Computed values

1. NaInSi2O6 (space group C2/c): SCAN (remark: doubtful: it includes the strain energy of another functional's geometry) E<sub>form</sub> -2.69 eV/atom
2. RuCo3Cu2 (space group Pmmm): LDA (remark: doubtful: it includes the strain energy of another functional's geometry) E<sub>form</sub> 0.24 eV/atom
3. orthorhombic Al1 Co2 Rh1 (space group Pmmm): MACE-MPA-0 (machine-learned potential) E<sub>form</sub> -0.22 eV/atom
4. zircon-type YAsO4 (space group I41/amd): SCAN (remark: doubtful: it includes the strain energy of another functional's geometry) E<sub>form</sub> -2.69 eV/atom
5. Ga3Al2P2As3 (space group Imm2): PBE E<sub>form</sub> -0.43 eV/atom
6. K3TaO8 (space group I-42m): SevenNet-l3i5+D3(BJ) (machine-learned potential) E<sub>form</sub> -1.52 eV/atom
7. NaCaHfNbO6 (space group F-43m): PBEsol E<sub>form</sub> -2.95 eV/atom
8. rhombohedral Al2 Ga3 In1 N6 (space group R3): LAK (remark: doubtful: it includes the strain energy of another functional's geometry) E<sub>form</sub> -0.88 eV/atom
9. orthorhombic Co5 Nb1 Ru1 Ta1 (space group Pmm2): MACE-MPA-0 (machine-learned potential) E<sub>form</sub> -0.18 eV/atom
10. tetragonal Ga1 N4 Sc2 Y1 (space group I-4m2): PET-OMat-S (machine-learned potential) E<sub>form</sub> -1.32 eV/atom
11. triclinic Ba1 O6 Sc1 V2 (space group P-1): PBE+U E<sub>form</sub> -2.97 eV/atom
12. NbZn2 (space group Fd-3m): PBE E<sub>form</sub> -0.16 eV/atom
13. 33R-carborundum: PBE E<sub>form</sub> -0.27 eV/atom [measured: SiC (β, cubic, F-43m): formation enthalpy = -65.3 kJ/mol (298 K)]
14. trigonal O9 Pb3 Sn2 Zr1 (space group P-3m1): PBEsol (remark: doubtful: it includes the strain energy of another functional's geometry) E<sub>form</sub> -1.89 eV/atom
15. orthorhombic Mg1 P2 Sn1 (space group Ima2): PBEsol E<sub>form</sub> -0.03 eV/atom
16. monoclinic Hf1 N2 Nb1 (space group C2/m): MS2 (remark: doubtful: it includes the strain energy of another functional's geometry) E<sub>form</sub> -1.52 eV/atom